First-principles data

Calculations on H2O on p(2×2)-O/Ru(0001), 0.25 ML O in hcp hollows (intact molecule, surface coverage 0.99 nm^-2) with vdW-DF2 yield a shortest O-Ru bond length between adsorbate and surface of 2.37 Å.